| compound | space group | theory | remark | result |
|---|---|---|---|---|
| rubidium lithium strontium bromide RbLiSr$_2$Br$_6$ | R3 | r2SCAN+rVV10 shifted to the HSE06 gap | - | refractive index at long wavelengths 1.70; electronic permittivity 2.87; refractive index at 589 nm 1.72; birefringence at long wavelengths 0.007; birefringence at 589 nm 0.008; Abbe number 36 |
| FeSbS | P21/c | r²SCAN | - | electron mass (along c) 2.1 m_e; electron mass (along b) 4.4 m_e; electron mass (normal to the bc plane) 7.1 m_e |
| HfZrTiNi$_3$PdAs$_4$ | Pm | r²SCAN | - | plasma frequency 0.89 eV; rms Fermi velocity 1.94 ×10⁵ m/s; resistivity times mean free path 129 ×10⁻¹⁶ Ω m²; lowest plasma frequency 0.60 eV; highest plasma frequency 1.12 eV; resistivity times mean free path along best axis 81.9 ×10⁻¹⁶ Ω m² |
| magnesium hafnium oxide Mg$_2$HfO$_4$ | C2/m | r2SCAN shifted to the HSE06 gap | - | onset of direct absorption at 1 per μm 5.93 eV; calculated onset above band gap 0.44 eV; onset of direct absorption at 10 per μm 6.71 eV; direct absorption at 589 nm 0.00 per μm; efficiency of an ideal solar cell 0.5 μm thick by direct absorption 0.0 % |
| AuGaBrCl$_3$ | P1 | r2SCAN+rVV10 shifted to the HSE06 gap | - | onset of direct absorption at 1 per μm 4.72 eV; calculated onset above band gap 1.02 eV; onset of direct absorption at 10 per μm 5.53 eV; direct absorption at 589 nm 0.00 per μm; efficiency of an ideal solar cell 0.5 μm thick by direct absorption 0.0 % |
| CaPt3Al5 | Pnma | r²SCAN | - | formation energy -1.04 eV per atom |
| potassium silver antimonide KAg$_2$Sb$_2$ | C2/m | r2SCAN+rVV10 | - | electrons per atom (filled shells, Sb 5p) 3.9; band centre from the Fermi level (filled shells, Sb 5p) -2.62 eV |
| BaLa2GeN4 | Cmcm | r2SCAN shifted to the HSE06 gap | - | calculated onset above band gap 0.60 eV; onset of direct absorption at 10 per μm 2.81 eV; direct absorption at 589 nm 1.6 per μm; efficiency of an ideal solar cell 0.5 μm thick by direct absorption 14.3 % |
| Bi4O4ICl3 | P4mm | r2SCAN+rVV10 | - | formation energy -1.40 eV per atom |
| strontium platinum zinc nitride Sr$_2$PtZnN | P2$_1$/m | r²SCAN | - | colour CIELAB (L*) 66; colour CIELAB (a*) -1; colour CIELAB (b*) 0.00; colour CIELAB (C*) 1 |
| Sc2IrSi2 | P4/mbm | r²SCAN | metallic, and in good metals electrons carry most of the heat | bulk over shear modulus 2.38; longitudinal sound speed 5.89 km/s; transverse sound speed 3.05 km/s; mean sound speed 3.42 km/s; Debye temperature 400 K; minimum lattice thermal conductivity 1.0 W/(m K) |
| Li4GeSiO6 | C2 | r²SCAN | - | nearest neighbours (Si–O) 1.80 Å; nearest neighbours (Ge–O) 1.89 Å; nearest neighbours (Li–O) 1.98 Å |
| LuFe2 | P63/mmc | r²SCAN | - | states at the Fermi level per eV per atom of its element (Lu 5d) 0.77; states at the Fermi level per eV per atom of its element (Lu 4f) 0.006; states at the Fermi level per eV per atom of its element (Fe 3d) 0.79 |
| hafnium titanium arsenide HfTiAs$_2$ | P$\bar{6}$m2 | r²SCAN | - | interband ε2 (0.5 eV) 57; interband ε2 (0.75 eV) 45; interband ε2 (1 eV) 37; interband ε2 (1.25 eV) 33; interband ε2 (1.5 eV) 24; interband ε2 (2 eV) 15 |
| K2PdS2 | Immm | r²SCAN | - | electron effective mass 0.76 electron masses |
| yttrium magnesium uranium nitride Y$_2$Mg$_3$UN$_6$ | C2/m | r²SCAN | - | nearest neighbours (U–N) 2.18 Å; nearest neighbours (Mg–N) 2.30 Å; nearest neighbours (Y–N) 2.36 Å |